According to rVV10, ZnAt₂ (P-3m1) has an elastic tensor component C13 of 11.37 GPa, an elastic tensor component C33 of 29.36 GPa, an elastic tensor component C44 of 3.97 GPa and a Hill-averaged Poisson ratio of 0.359.
According to DFT-PBEsol, Mg₂AuN (R-3m) has an elastic tensor component C13 of 67.49 GPa, an elastic tensor component C33 of 138.4 GPa, an elastic tensor component C44 of 29.52 GPa, a Hill-averaged Poisson ratio of 0.328, a longitudinal wave velocity of the polycrystalline aggregate of 4.368 km s⁻¹ and a polycrystalline shear wave velocity of 2.210 km s⁻¹.
At the HISS level, CsBrCl₂ (R-3m) shows an elastic tensor component C13 of 3.27 GPa, an elastic tensor component C33 of 31.12 GPa, an elastic tensor component C44 of 3.98 GPa, a Hill-averaged Poisson ratio of 0.281, a longitudinal wave velocity of the polycrystalline aggregate of 2.228 km s⁻¹ and a polycrystalline shear wave velocity of 1.230 km s⁻¹.
According to rVV10, SnSc₄S₇ (P-3m1) has an elastic tensor component C13 of 18.00 GPa, an elastic tensor component C33 of 54.04 GPa, an elastic tensor component C44 of 10.59 GPa and a Hill-averaged Poisson ratio of 0.286.
According to DFT-PBEsol, W₂IrNi (P4/mmm) has an elastic tensor component C13 of 236.8 GPa, an elastic tensor component C33 of 503.2 GPa, an elastic tensor component C44 of 197.8 GPa, an unscreened plasma energy averaged over polarisation directions of 5.870 eV, an intraband plasma frequency ω_p (E ∥ ab) of 6.390 eV and an ω_p ∥ c of 4.657 eV.
According to DFT-PBEsol, ScS (P63/mmc) has an elastic tensor component C13 of 84.14 GPa, an elastic tensor component C33 of 203.0 GPa, an elastic tensor component C44 of 93.92 GPa, a Hill-averaged Poisson ratio of 0.241, a longitudinal wave velocity of the polycrystalline aggregate of 7.365 km s⁻¹ and a polycrystalline shear wave velocity of 4.303 km s⁻¹.
According to DFT-r2SCAN, SrCaO₂ (R-3m) has an elastic tensor component C13 of 60.56 GPa, an elastic tensor component C33 of 194.1 GPa, an elastic tensor component C44 of 72.65 GPa, a Hill-averaged Poisson ratio of 0.230, a longitudinal wave velocity of the polycrystalline aggregate of 6.754 km s⁻¹ and a polycrystalline shear wave velocity of 3.999 km s⁻¹.
At the DFT-PBEsol level, BaCdCO₃F₂ (P6₃/m) shows an elastic tensor component C13 of 29.88 GPa, an elastic tensor component C33 of 77.39 GPa, an elastic tensor component C44 of 24.01 GPa, a Hill-averaged Poisson ratio of 0.311, a longitudinal wave velocity of the polycrystalline aggregate of 4.234 km s⁻¹ and a polycrystalline shear wave velocity of 2.218 km s⁻¹.
At the DFT-PBEsol level, Zn₂BiS (R-3m) shows an elastic tensor component C13 of 47.32 GPa, an elastic tensor component C33 of 106.5 GPa, an elastic tensor component C44 of 25.00 GPa, a Hill-averaged Poisson ratio of 0.328, a longitudinal wave velocity of the polycrystalline aggregate of 3.676 km s⁻¹ and a polycrystalline shear wave velocity of 1.859 km s⁻¹.
According to DFT (LDA), Cu2CdSiSe4 (I-42m) has an elastic tensor component C13 of 62.82 GPa, an elastic tensor component C33 of 93.49 GPa, an elastic tensor component C44 of 37.94 GPa, a Hill-averaged Poisson ratio of 0.335, a longitudinal wave velocity of the polycrystalline aggregate of 4.465 km s⁻¹ and a polycrystalline shear wave velocity of 2.222 km s⁻¹.
At the rVV10 level, ZrPt₃S₈ (P-3m1) shows an elastic tensor component C13 of 25.03 GPa, an elastic tensor component C33 of 35.81 GPa, an elastic tensor component C44 of 15.16 GPa and a Hill-averaged Poisson ratio of 0.271.
According to DFT-PBEsol, WCuNi₂ (I-4m2) has an elastic tensor component C13 of 222.8 GPa, an elastic tensor component C33 of 310.9 GPa, an elastic tensor component C44 of 136.8 GPa, a Hill-averaged Poisson ratio of 0.376, a longitudinal wave velocity of the polycrystalline aggregate of 5.192 km s⁻¹ and a polycrystalline shear wave velocity of 2.311 km s⁻¹.
At the DFT-PBEsol level, LaZnIn₂ (P4/mmm) shows an elastic tensor component C13 of 40.20 GPa, an elastic tensor component C33 of 105.9 GPa, an elastic tensor component C44 of 44.36 GPa, an unscreened plasma energy averaged over polarisation directions of 4.482 eV, an intraband plasma frequency ω_p (E ∥ ab) of 4.595 eV and an ω_p ∥ c of 4.248 eV.
According to DFT-PBEsol, Pt₂CuSi (P4/mmm) has an elastic tensor component C13 of 188.8 GPa, an elastic tensor component C33 of 243.2 GPa, an elastic tensor component C44 of 61.67 GPa, an unscreened plasma energy averaged over polarisation directions of 6.289 eV, an intraband plasma frequency ω_p (E ∥ ab) of 5.835 eV and an ω_p ∥ c of 7.111 eV.
At the HSEsol level, CsIBr₂ (R-3m) shows an elastic tensor component C13 of 3.97 GPa, an elastic tensor component C33 of 25.15 GPa, an elastic tensor component C44 of 4.82 GPa, a Hill-averaged Poisson ratio of 0.283, a longitudinal wave velocity of the polycrystalline aggregate of 1.982 km s⁻¹ and a polycrystalline shear wave velocity of 1.090 km s⁻¹.
According to DFT-r2SCAN, Ta₃Mn₂Fe (P4/mmm) has an elastic tensor component C13 of 151.3 GPa, an elastic tensor component C33 of 407.7 GPa, an elastic tensor component C44 of 93.56 GPa, a largest local magnetic moment (spin contribution) of 1.444 μ_B, a Hill-averaged Poisson ratio of 0.303 and a longitudinal wave velocity of the polycrystalline aggregate of 5.288 km s⁻¹.